DFT results

- RuOF₄(a) + SiH₃(a) → RuOF₃(a) + SiH₃F(a) on a Ru(0001) surface: optB88-vdW//rev-vdW-DF2 (remark: the same calculation in rev-vdW-DF2 missed its lab check; only an estimate, as no saddle converged; a reactant or product has no intact minimum) activation barrier with respect to the separately adsorbed reactants 0.52 eV
- SrTiO₃ (amorphous), reaction Ti-O + H2O → Ti-OH + H-O of one molecule with one Ti-O bond, minimum over the sampled bonds of this type: rev-vdW-DF2 on r²SCAN+rVV10 geometries (remark: the same calculation in r2SCAN+rVV10 missed its lab check on reaction energies; a learned potential made the glass; the search is unsure in glasses with a metal; the attacked bond doesn't fully break) reaction energy relative to the gas-phase molecule and the pristine glass (negative = exothermic) -1.15 eV
- SnF₄ surface with (001) orientation, reaction Sn* + 4 F* + 2 Hacac(g) → Sn vacancy + SnF2(acac)2(g) + 2 HF(g) at a top Sn atom (originally bonded to 6 F), lateral cell area of 1.65 nm²: rev-vdW-DF2//r²SCAN+rVV10 (remark: r2SCAN+rVV10 missed its lab check on which materials etch) overall ΔE per removed atom 2.52 eV
- [WCl₆]⁻ in aqueous solution, doublet state, octahedral geometry: ωB97M-V/SMD//B3LYP-D4 with no outer waters (remark: a structure keeps a stray imaginary mode) smallest WBI between W and a bonded Cl atom 0.78, maximum W–Cl bond order (Wiberg) 0.80
- 4H-SiC (P63mc), Mn on Si's site, 4H polytype, quasi-cubic (k) Si site, charge -2, 5 unpaired electrons, no free-carrier scattering, 1e20 defects/cm³: HSE06 (partly with r²SCAN force constants) + T-matrix and Boltzmann transport (remark: the same calculation in r2SCAN missed its lab check on dopants that give free carriers; the defect's scattering is probably a little low; leaves out scattering by the defect's spin or reorientation) mean phonon-defect scattering rate τ⁻¹ at a frequency of 2 THz 0.21 ns⁻¹, mean phonon-defect scattering rate τ⁻¹ at a frequency of 3 THz 1.5 ns⁻¹, mean phonon-defect scattering rate τ⁻¹ at a frequency of 4 THz 10 ns⁻¹, mean phonon-defect scattering rate τ⁻¹ at a frequency of 6 THz 310 ns⁻¹, mean phonon-defect scattering rate τ⁻¹ at a frequency of 8 THz 87 ns⁻¹, mean phonon-defect scattering rate τ⁻¹ at a frequency of 12 THz 97 ns⁻¹
- freestanding (100)-oriented film of rocksalt GaN (Fm-3m, 5 cation layers thick), unpassivated: one-shot HSE06 on r²SCAN+rVV10 orbitals and geometries (remark: not checked against measurements; the k-mesh can miss a band edge) ionization energy averaged over both surfaces 5.27 eV, electron affinity E_vac − E_C (avg. of both sides) 4.22 eV, calculated band gap (counting any surface states) 1.05 eV
- gas-phase dissociative ionization e⁻ + Ge(CH2tBu)Cl3 → GeCl3 + CH2tBu⁺ (rearranged) + 2 e⁻: B2GP-PLYP-D3(BJ)//ωB97X-D3(BJ) (remark: not checked against measurements) reaction threshold energy from thermochemistry at 0 K 9.77 eV
- AlCl₃/Au(111), clean surface, intact molecule, surface coverage 0.86 nm^-2: rev-vdW-DF2 (remark: the same calculation in r2SCAN+rVV10 missed its lab check; the real surface's reconstruction is left out) adsorption energy using one-half the total energy of free Al₂Cl₆ as the zero -0.40 eV
- a-InGaZnO₄ at a low density of 4.75 g/cm³, In atom (bonded to 5 O; 3.87 Å from the defect) at an O vacancy holding one H (charge -1; as H on metal; the missing O was bonded to 1 In, 1 Ga and 1 Zn; nearest metals Zn at 1.6 Å, Ga at 2.0 Å, In at 2.5 Å, Ga at 3.2 Å and Zn at 3.7 Å): DFT (r2SCAN) (remark: such values missed their lab check, which had only other elements; a learned potential made the glass; metals trap two of the electrons, and in HSE06 such forms are almost never as stable as charge +1) C_Q(¹¹⁵In) -203 MHz, η (EFG) 0.84
- SiH₂N(CH₃)₂* → N(CH₃)₂* + SiH₂* on Mo(111): optB88-vdW//rev-vdW-DF2 (remark: not checked against measurements) energy change of the surface reaction, each species adsorbed on its own -0.06 eV
- gaseous MoCp(OMe)⁺, cation of: (cyclopentadienyl)(methoxo)molybdenum: ωB97M-V//ωB97X-D3(BJ) ground state multiplicity M 4
- amorphous organosilicate dielectric (SiCOH) averaging 0.67 methyl groups per silicon atom (simulated as Si₂₇C₁₈O₄₅H₅₄), reaction Si-CH3 + H2S → Si-SH + CH4 of one molecule with one Si-CH3 bond, site selected as typical, Si–C distance 1.83 Å, first shell of 3 O and 1 C for the attacked Si, 3 H and 1 Si for the leaving C, Si–C–neighbor angles 109°, 110°, 113°: r²SCAN+rVV10 (remark: not checked against measurements; the glass is a bond-switching model) E(pre-reaction complex) − E(empty glass) − E(free molecule) -0.42 eV
- Ti at the Cu(111)/3C-SiC(111) coincidence interface with Si-terminated SiC, substituting on the most compressed Cu site, one solute atom per 0.72 nm², matched at 13:9 surface cells, rotated by 13.9°, SiC strained by -1.4% and -1.4%: DFT (r2SCAN) (remark: not checked against measurements; an idealized interface, with no sites tried inside the SiC) E_seg relative to a substitutional site in bulk Cu (negative if bound) -0.07 eV
- N₂ molecule at an interstitial site in amorphous InGaZnO with an In:Ga:Zn ratio of 4:1:1, void-adjacent site where it sits as molecular N₂ in charge state 0, neither N bonded to a metal, E_F at the CBM, relative to N₂ gas: HISS (remark: a learned potential made the glass; not checked against measurements; without dispersion; one site in one model) formation energy in charge state 0 0.72 eV
- monoclinic Rh₂Al₉ (No. 14), r²SCAN geometry, a < b < c setting: r²SCAN + spin-orbit coupling + Boltzmann transport with a constant mean free path (remark: not checked against measurements) transverse orbital magnetoresistance ratio averaged over three axes for field times mean free path of 100 T nm 4.1 %, transverse orbital magnetoresistance ratio averaged over three axes for field times mean free path of 1000 T nm 81 %, orbital LMR at B × MFP = 100 T nm (mean of three axes) 2.3 %, orbital LMR at B × MFP = 1000 T nm (mean of three axes) 34 %
- the Pt adatom on Si-terminated I4/mmm Pt2Si(001), ideal cut, lowest-energy termination: DFT (PBEsol) (remark: not checked against measurements; this ideal face wouldn't be stable in equilibrium) effective formation energy (stoichiometric bulk reference, 300 °C) 0.56 eV
- hexagonal VSi₂ (No. 180), free-standing [0001] NW (diameter 0.48 nm), wire stoichiometry V₃Si₆, 9 atoms in the 1D unit cell, temperature 300 K, axial current flow: DFT (r2SCAN) (remark: not checked against measurements; partly reconstructed from the ideal cut; magnetic here, unlike the bulk, perhaps spuriously; functionals differ widely on its moments; a lower magnetic state may have been missed) ballistic conductance at E − E_F = -0.2 eV 1.40 G₀, ballistic conductance at E − E_F = -0.1 eV 1.08 G₀, ballistic conductance at E − E_F = +0.1 eV 1.40 G₀, ballistic conductance at E − E_F = +0.2 eV 1.12 G₀
- H_i near the interfaces of the Hf₀.₅Zr₀.₅O₂/SiO₂/Si(001) stack, 1.6 Å into the amorphous SiO2 from interface 1, the upper (001) face of Si against SiO2, bonded to 1 Si at charge +1, bonded to 1 Si at charge -1, Fermi level at the VBM of Si, against H2 molecules: HISS (remark: one site in one model; probably a metastable form; not checked against measurements) defect formation energy in charge state 0 2.40 eV
- reaction Ti(CH3CH(CH3)O)(NH)* → Ti(CH3CH(CH3)OH)N* on N/Ti-terminated TiN(100): r²SCAN+rVV10//rev-vdW-DF2 (remark: the same calculation in rev-vdW-DF2 missed its lab check) energy barrier for the surface reaction from the adsorbed initial state 2.46 eV
- tetragonal Sc₃MgRu₂ (No. 123): r²SCAN + spin-orbit coupling + Boltzmann transport (remark: the same calculation in r2SCAN missed its lab check) ρ_ph along the a axis at 295 K 13.1 uOhm cm, phonon-limited electrical resistivity along c at 295 K 10.8 uOhm cm, phonon-limited electrical resistivity at 295 K, averaged over directions 12.2 uOhm cm
- amorphous TiO₂ with 4.1 OH/nm², HfCl4 adsorbed on a full inhibitor layer of ethanol (bound by EtOH + OH* → C2H5O* + H2O; 4.1 per nm²), in-plane cell area 1.46 nm², pressure of the gas 10 Pa: transition-state theory on ωB97M-V//r²SCAN+rVV10 (remark: not checked against measurements; one patch of a glass that a learned potential made; with estimated vibrations) log10(equilibrium coverage) of the molecularly adsorbed species at 250 °C, as a fraction of sites and with reactions neglected 0.0
- Pca21-phase HfO₂ with Zr on 25% of cation sites, the Zr dopants taking adjacent cation planes normal to the polar phase's c axis in succession, unstrained Hf₂₄Zr₈O₆₄ supercell: r²SCAN+rVV10 density 9.410 g/cm3, effective frequency of the polar lattice vibrations 311 cm-1
- coherent epitaxial Zr film on Ta(100): RPBE (remark: the same calculation in r2SCAN+rVV10 missed its lab check on wetting) wetting energy per atom for monolayer 1 (relative to unstrained bulk metal, negative if wetting is favorable) -0.72 eV, formation energy per atom of monolayer 2 relative to the unstrained bulk metal 0.29 eV, formation energy per atom of monolayer 3 relative to the unstrained bulk metal 0.01 eV, difference in surface energy between the 1 ML-covered and clean substrate, film atoms referenced to the bulk metal -1.03 J m⁻², first-layer binding energy per atom with respect to isolated gas-phase atoms (positive if bound) 6.37 eV, E_buried − E_overlayer per film atom, for the first monolayer under the top substrate layer 1.36 eV
- reaction cod* + O* → cyclo[CCH2CH2CHCHCH2CH2CH]* + OH* on Ir(111), cod: 1,5-cyclooctadiene: harmonic transition-state theory on r²SCAN+rVV10//rev-vdW-DF2 (remark: the same calculation in rev-vdW-DF2 missed its lab check on barriers) log10 of the forward rate constant in s⁻¹ at 200 °C, per site at unit coverages 3.4, log10 of the forward rate constant in s⁻¹ at 300 °C, per site at unit coverages 5.1, log10 of the forward rate constant in s⁻¹ at 400 °C, per site at unit coverages 6.3, log10 of the reverse rate coefficient in s⁻¹ per surface site at 300 °C, for unit coverages of the reacting species 3.4